## (O₂)_i in amorphous In–Ga–Zn–O (In:Ga:Zn = 3:1:2), site bordering a void, geometry at charge 0: spin-triplet O₂, both O atoms without metal bonds
HSE06 (relaxed in HSE06) results
remark: a learned potential made the glass; not checked against measurements, and a related check on crystals missed; one site in one model; includes a lasting rearrangement of the glass
effective U parameter (correlation energy): 0.92 eV

## vacant N site near the interface of SiO₂ on Si₃N₄, z = 3.6 Å into a-Si₃N₄ (z = 0 at interface 2), bonding neighbors: 3 Si
HISS results
remark: one site in one model; not converged with the cell's size; the same calculation in HSE06 missed its lab check
disproportionation energy U_eff for 2 D^q → D^(q+1) + D^(q−1), q = 0: 1.64 eV

## Si₃-back-bonded C dangling bond near the polar-face interfaces of nitrided SiO₂ with 4H-SiC, 1.0 Å into the 4H-SiC from interface 2, the C face, (000-1), of 4H-SiC against nitrided SiO2
TASK results
remark: one site in one model; the same calculation in HSE06 failed its lab check
disproportionation energy U_eff for 2 D^q → D^(q+1) + D^(q−1), q = 0: 1.69 eV

## an O vacancy near the interface of SiO2 on Si0.5Ge0.5(001) strained to Si, 0.7 Å into the amorphous SiO2 from interface 2, at a site bonded to 2 Si
TASK results
remark: one site in one model; the same calculation in HSE06 missed its lab check
disproportionation energy U_eff for 2 D^q → D^(q+1) + D^(q−1), q = +1: -1.82 eV

## N_O in amorphous Ga-Zn oxide (Ga:Zn = 5:1), at the oxygen site bound to gallium at 1.81 and 1.84 Å and to zinc at 2.08 Å before defect formation
HSE06 results
remark: a learned potential made the glass; not checked against measurements, and a related check on crystals missed; a single hole may be bound too weakly; one site in one model
effective U parameter (correlation energy): 0.34 eV

## N vacancy in the near-interface region of Si₃N₄ on polar-face GaN, 4.0 Å deep in a-Si₃N₄ on N-face GaN (0001̄), interface 2, 3 Si neighbours
HISS results
remark: one site in one model; the defect moves or rebonds away from this site; the same calculation in HSE06 missed its lab check
disproportionation energy U_eff for 2 D^q → D^(q+1) + D^(q−1), q = 0: -1.13 eV

## single N-for-O substitution in amorphous-phase Ga₂O₃, Ga–O bond distances of 1.83, 1.91 and 1.92 Å at this oxygen site before the defect is introduced
HISS results
remark: a learned potential made the glass; not checked against measurements, and a related check on crystals missed; a single hole may be bound too weakly; one site in one model
effective U parameter (correlation energy): 0.96 eV

## (O₂)_i in amorphous In–Ga–Zn–O (In:Ga:Zn = 1:1:2), site by a void, relaxed structure for q = 0: triplet O₂, r(O–Zn) = 2.46 Å at one end, no O–metal bond at the other
r2SCAN results
remark: a learned potential made the glass; not checked against measurements, and a related check on crystals missed; one site in one model
effective U parameter (correlation energy): -0.07 eV